First-principles data

At the harmonic transition-state theory on optB88-vdW//rev-vdW-DF2 level, the reaction RhF* → Rh* + F* on Rh(111) precovered with 6.0 N per nm² (1.01 nm² cell) (remark: the same calculation in rev-vdW-DF2 missed its lab check on clean surfaces' barriers; the layer has a lower arrangement that the search missed) shows a decadic logarithm of the forward rate coefficient in s⁻¹ at 200 °C of 4.3, a decadic logarithm of the forward rate coefficient in s⁻¹ at 300 °C of 5.7, a decadic logarithm of the forward rate coefficient in s⁻¹ at 400 °C of 6.7 and a lg(k_rev/s⁻¹) at 300 °C, site-normalised, unit coverages of 9.2.
At the PBEsol on r2SCAN+rVV10 geometries level, Hf-doped anatase TiO2 (1 Hf replacing Ti per 8 f.u.) ((001) film at +2% biaxial strain, space group P2, the ideal anatase cell's axes a ≤ b) (remark: this method missed its lab check) shows a high-frequency dielectric constant along a of 6.37, a bb component of the electronic dielectric tensor of 6.37 and an optical dielectric constant along the c axis of 5.98.
At the r2SCAN+rVV10//rev-vdW-DF2 level, the reaction SiH2N(CH3)2* → SiHN(CH3)2* + H* on Sc/Si-terminated ScSi(010) (axes c < a < b) (remark: the same calculation in rev-vdW-DF2 missed its lab check; the program warned about an electronic state) shows a reaction barrier measured from the adsorbed reactant of 0.28 eV.
According to PBEsol (partly with r2SCAN force constants) + T-matrix and Boltzmann transport, a manganese-on-carbon substitution in 3C-SiC (space group F-43m, cubic) (charge state +2, 3 unpaired electrons, off-site Mn resembling a vacancy-interstitial pair, free-carrier scattering neglected, defect concentration 1 × 10²⁰ cm⁻³) (remark: the same calculation in r2SCAN missed its lab check on dopants that give free carriers; the defect's scattering is probably a little low; leaves out scattering by the defect's spin or reorientation; may not be converged in the phonon mesh; from a small supercell, whose images affect the defect strongly) has a loss of lattice thermal conductivity (LTC) at 300 K of 68 % and a 1/κ_defective − 1/κ_pristine at 300 K of 4.4 m K/kW.